Simulation summary

Within DFT (PBEsol), migration of the complex of substitutional Mo and a vacancy on Ni sites along the Σ3 (111) symmetric tilt grain boundary about [1-10] in CsCl-structured NiAl (remark: not checked against measurements) is found to have a point-defect segregation energy from bulk NiAl (negative if exothermic) of -0.57 eV.